r2SCAN gives PdCaF4 (I4/mcm) a static permittivity of 6.
r2SCAN predicts that AgPd3La4 (Pmm2) has a superconducting gap of 0.13 meV, a London penetration depth of 58 nm, a coherence length of 480 nm, a Sommerfeld coefficient with phonon enhancement of 24 mJ/(K² mol of formula units), a states of both spins at Fermi level of 0.81 per eV per atom and a plasma energy of 4.2 eV.